Simulation summary

interstitial hydrogen in amorphous gallium zinc oxide (Ga:Zn = 1:5), charge q = -1, H threefold coordinated to Zn at 1.64, 1.78 and 1.95 Å, with its closest O 2.68 Å away by DFT-r2SCAN (remark: a learned potential made the glass; this method's wavenumbers just missed their lab check) → maximum harmonic vibrational wavenumber of H 1609 cm⁻¹, Bader atomic charge of H -0.47 e
single Ni adatom at a type-A step edge (square microfacet) of Ru(0001) by transition-state theory on r2SCAN+rVV10 with PBEsol's prefactor (remark: this method missed its lab check on barriers; the slab's magnetism may be an artefact) → hopping rate per path along the step edge, at its foot, at 25 °C 0.30 s⁻¹, hopping rate per path along the step edge, at its foot, at 100 °C 150 s⁻¹, hopping rate per path along the step edge, at its foot, at 250 °C 170000 s⁻¹, hopping rate per path along the step edge, at its foot, at 400 °C 8.4e+06 s⁻¹
aqueous reaction of H3PO4 with Hf(OH)3-NHHf(OH)3 (a model cluster for the oxidised surface of hafnium nitride) that breaks the Hf–N bond, 3 extra explicit H2O, [etchant] = 1 M, incoming ligand coordinates to the metal first by PBE0-D3(BJ)/SMD//B3LYP-D4 (remark: this method missed its lab check; the change with temperature is unreliable; rough, as its top isn't a saddle; the metal has fewer neighbors than in many solids, so may react far more easily than its film; the metal may hold too few waters; ωB97M-V's barriers on metals are below measured ones; forms with a further bridge, which can be much lower, were left out) → decadic logarithm of the Eyring–Polanyi rate per bond in s⁻¹ at 80 °C with etchant at 1 mol dm⁻³ 3.1, decadic logarithm of the Eyring–Polanyi rate per bond in s⁻¹ at 160 °C with etchant at 1 mol dm⁻³ 5.0
hydroxylated α-Al2O3(0001) termination with 15.3 μ-OH/nm², surface O atom (bonded to H and 2 Al, and to Hf of the adsorbate; donating 2 H bonds to O; 0.1 Å above the adsorbate-free surface's top heavy atom; one of 2 alike) beside the adsorbed product of the step O-H* + Hf(NEt2)4 → O-Hf(NEt2)3* + HNEt2, at a coverage of 0.73/nm² by r2SCAN ΔSCF on r2SCAN+rVV10 geometries (remark: its lab check passed, but had no case like this; the product may have lower forms) → E_B(O 1s) (adsorbate-free surface E_vac = 0, calibrated to one experimental line) 535.70 eV, O 1s relative binding energy (substrate line set to zero) 1.46 eV, initial-state part of BE(O 1s) − BE(substrate O 1s) 1.10 eV, final-state contribution to the O 1s core-level shift relative to the substrate peak 0.36 eV
a free-standing (011) film of 8 cation layers cut from polar orthorhombic (Pca21) HfO2, polar axis c, 1×2 cell, with 3 × (OH⁻ added on the positive face and H⁺ added on the negative face) per 74 Å² cell by PBEsol on r2SCAN+rVV10 geometries (remark: not checked against measurements) → parent-crystal ΔE vs. bulk monoclinic (P21/c) 60.0 meV per cation
cubic tungsten (space group Im-3m), free-standing 1.04 nm diameter [110] nanowire, temperature 300 K, axial current flow, 24 atoms in the 1D unit cell by PBEsol on rescaled r2SCAN geometries (remark: not checked against measurements) → ballistic conductance G_b 6.95 G₀, conductance per unit cross-section in the ballistic limit 0.637 ×10¹⁵ S/m², ballistic conductance per unit area relative to bulk 0.702, conductivity relative to bulk at the same constant relaxation time 0.250, percentage of ballistic conductance carried by majority-spin electrons 48 %
single gas-phase pair of neutral Cr and Tc atoms, lowest-lying state found, unrestricted orbitals by scalar-relativistic r2SCAN → ⟨S²⟩ at 0.25 Å 0.75, ⟨S²⟩ at 0.3 Å 0.77, ⟨S²⟩ at 0.35 Å 0.75, ⟨S²⟩ at 0.4 Å 0.76, ⟨S²⟩ at 0.45 Å 0.78, ⟨S²⟩ at 0.5 Å 3.76
aqueous cleavage of the Si-F bond of Si(OSiH3)(OH)2-F (a cluster model of fluorinated SiO2) by water, associative reaction in pure water with 3 more waters included explicitly by DLPNO-CCSD(T)/CBS//B3LYP-D4 plus ωB97M-V/SMD solvation (remark: this method missed its lab check) → relative Gibbs energy of the pre-reactive complex (25 °C, separated reactants as zero) 13.2 kJ mol⁻¹, first transition-state free energy referenced to the reactants at infinite separation (silicon–oxygen bond formation, 25 °C) 42.5 kJ mol⁻¹, ΔG for forming the first intermediate, an adduct, from the separate reactants at 25 °C 35.8 kJ mol⁻¹, ΔG of TS2 vs. separated reactants (H transfer, 25 °C) 59.5 kJ mol⁻¹, ΔG of the second intermediate vs. separated reactants (adduct, 25 °C) 58.6 kJ mol⁻¹, ΔG(separated reactants → Si-F cleavage TS3) at 25 °C 84.4 kJ mol⁻¹